1. NbVSb₄ (Cm), (0 1 0) facet, slab thickness = 3.6 Å: HISS electronic density of states near the Fermi level (within about 0.2 eV) 0.187 states/eV per atom, spin polarization near E_F -12.10 %, largest single-site spin moment (m_max) 2.528 μB
2. BaZn₂ (Imma), (1 1 0) facet, slab thickness = 6.3 Å: PBEsol electronic density of states near the Fermi level (within about 0.2 eV) 0.850 states/eV per atom
3. Heusler ZrNi2Ga (Fm-3m), (110) surface, 8.5 Å film: LDA (VWN) electronic density of states near the Fermi level (within about 0.2 eV) 0.623 states/eV per atom
4. Ta5Sn, (010) film, about 14 Å thick ({110} on the underlying cubic axes): r2SCAN electronic density of states near the Fermi level (within about 0.2 eV) 0.846 states/eV per atom
5. La₆NiSn₂ (Fm-3m): r2SCAN electronic density of states near the Fermi level (within about 0.2 eV) 0.899 states/eV per atom
6. Sc₃NiC₄ (Immm), (1 0 0) facet, slab thickness = 6.8 Å: r2SCAN electronic density of states near the Fermi level (within about 0.2 eV) 0.563 states/eV per atom
7. TiPt4, (001) film, about 14 Å thick (on the ordered crystal's own axes): HISS+SOC electronic density of states near the Fermi level (within about 0.2 eV) 0.497 states/eV per atom
8. PdAu₂Zn₂ (R-3m), (10-11) facet, slab thickness = 10.8 Å: r2SCAN electronic density of states near the Fermi level (within about 0.2 eV) 0.196 states/eV per atom
9. ordered LaP₀.₅As₀.₅ (R-3m): vdW-DF-C09 electronic density of states near the Fermi level (within about 0.2 eV) 0.117 states/eV per atom
10. BaMg₂AuSi (I4mm), (1 0 0) facet, slab thickness = 6.8 Å: HSE06 (remark: doubtful) electronic density of states near the Fermi level (within about 0.2 eV) 0.452 states/eV per atom
11. Mo₂Ru₃Ni (P-6m2), (11-20) facet, slab thickness = 6.8 Å: HSE06 electronic density of states near the Fermi level (within about 0.2 eV) 0.489 states/eV per atom, spin polarization near E_F -7.22 %, largest single-site spin moment (m_max) 1.123 μB
12. ZrIr₂Si, thin (001)-oriented layer, ca. 10 Å thick, in the ordered crystal's own setting, outermost Ir sites occupied by Co: HSE06 electronic density of states near the Fermi level (within about 0.2 eV) 0.221 states/eV per atom, spin polarization near E_F -46.86 %, largest single-site spin moment (m_max) 1.752 μB